When the etch step *Ru + *Br → RuBr(g) (the Ru is an adatom, and takes Br from the terrace) on Ru(0001) + 1.0 Br nm⁻² (terrace) (1.01 nm² surface cell) is calculated with rev-vdW-DF2//r2SCAN+rVV10 (remark: not checked against measurements; the open-shell product is less sure), the reaction energy (to the separated products) is 6.04 eV and the desorption energy of the gaseous product (from its lowest adsorbed form found) is 5.84 eV.
We ran rev-vdW-DF2 on the reaction Mo((CH3)3CN)2(N(CH3)2)2* → Mo((CH3)3CN)(N(CH3)2)2* + (CH3)3CN* on Mo(110) precovered with 9.1 O per nm² (surface cell area 1.75 nm²) (remark: this method puts whole depositions too far uphill; the layer rearranges into a higher form than its reference, and a lower one may exist) and found that its reaction energy (each species adsorbed separately) is -2.30 eV.